{"compound": "C9H12N2O7S", "space_group": "No. 2", "method": "r²SCAN+rVV10", "average QTAIM atomic volume of C [Å^3]": 8.8, "average QTAIM atomic volume of H [Å^3]": 3.8, "average QTAIM atomic volume of O [Å^3]": 17.3, "average QTAIM atomic volume of N [Å^3]": 14.8, "average QTAIM atomic volume of S [Å^3]": 5.2}
{"compound": "EuCu(CO3)2", "space_group": "No. 15", "method": "r²SCAN+U", "average QTAIM atomic volume of Eu [Å^3]": 15.7, "average QTAIM atomic volume of Cu [Å^3]": 12.8, "average QTAIM atomic volume of C [Å^3]": 3.0, "average QTAIM atomic volume of O [Å^3]": 13.0}